First-principles data

ordered CdS₀.₄Se₀.₄Te₀.₂ (R3m) was studied in PET-OMat-S (machine-learned potential) (remark: without LO-TO splitting), where its highest-frequency Γ mode without LO–TO splitting equals 232 cm⁻¹.
Hf₂ZrC (C2/m) was studied in DFT-r2SCAN, where its volume equals 18.5 Å3/atom.